First-principles data

Cu₄SiAsSe₄ [I4̄] by GGA-PBEsol -> enthalpy of formation -0.12 eV/atom
Cd₄PTe₂I [Pmn2₁], temperature: 300 by r²SCAN+rVV10 -> c-axis phonon thermal conductivity κ_ph at T = 300 K (Boltzmann transport equation, r²SCAN meta-GGA) 1.14 W/(m·K)